Computed values

compound & case & theory & remark & activation energy Ea (reference: reactants adsorbed separately) [eV] \\
\hline
IrCl(CO)3_ads + BH2_ads → Ir(CO)3_ads + BH2Cl_ads over Ir(111) & - & rev-vdW-DF2 & this method missed its lab check; only an estimate, as no saddle converged; further bonds break past the saddle & 0.49 \\
reaction Ru(tmm)(CO)3* + O* → Ru(CH2C(CH)CH2)(CO)3* + OH* on Ru(10-11) & tmm: trimethylenemethane & RPBE//rev-vdW-DF2 & - & 1.43 \\
CH3N(CH3)CH2C(CH2)O + O → CH3N(CH2)CH2C(CH2)O + OH reaction with all species adsorbed on Cu(111) & - & rev-vdW-DF2 & this method missed its lab check & 1.08 \\
step from cyclo[C(CHCH2)CHCHCHCHCH]* and O* (initial state) to cyclo[C(CHCH)CHCHCHCHCH]* and OH* (final state) on the Mo(321) facet & - & rev-vdW-DF2 & this method missed its lab check & 1.44 \\
the reaction Rh(C2H4)2(Cp)* + H* → Rh(C2H4)2* + CpH* on Rh(111) & - & rev-vdW-DF2 & this method missed its lab check; only an estimate, as no saddle converged & 0.90 \\
the reaction NH3* + I* → NH2* + HI* on Si-terminated TiSi(210) (axes b < c < a) & - & r²SCAN+rVV10//rev-vdW-DF2 & the same calculation in rev-vdW-DF2 missed its lab check; a lower minimum lies just before the saddle & 1.84 \\
reaction SiF* + H* → HF* + Si* on Si-terminated C54-TiSi2(111) & - & r²SCAN+rVV10//rev-vdW-DF2 & the same calculation in rev-vdW-DF2 missed its lab check; a lower path, on which other bonds change too, may exist & 1.94 \\
Ti(CH3CH(CH2)CH3)I3* + H* → TiI3* + CH3CH(CH3)CH3* on the Al-terminated Al3Ti(110) surface & - & rev-vdW-DF2 & this method missed its lab check; the path may rise further; only an estimate, as no saddle converged & 0.74 \\
Ir(CH2CHCH2)2* + H* → Ir(CH2CHCH2)* + CH3CHCH2* on IrAl(110) (Al/Ir termination) & - & RPBE//rev-vdW-DF2 & a bond is so stretched that an adsorbate may be little more than its pieces; the path may not begin at the reactant's pose & 0.78 \\
CH3CCH3 + O → CH3CCH2 + OH reaction with all species adsorbed on W(110) & - & RPBE//rev-vdW-DF2 & - & 1.23 \\